Simulation summary

## free-standing (100) slab of nonpolar orthorhombic (Pbcn) Hf$_{0.5}$Zr$_{0.5}$O$_{2}$ with 6 cation layers, indexed with a = 4.9 Å, b = 5.7 Å, c = 5.2 Å, alternating Hf/Zr layers, no adsorbates
r2SCAN+rVV10 results
remark: not checked against measurements; it may have no barrier to the lower form; only metastable
surface energy γ (mean of both faces): 2.26 J/m^2
total energy relative to the bulk m-phase (P21/c): 828.5 meV per cation
relative energy (vs. this slab's lowest-energy structure found): 60 meV per cation
magnitude of the vacuum-level step across the film: 0.00 eV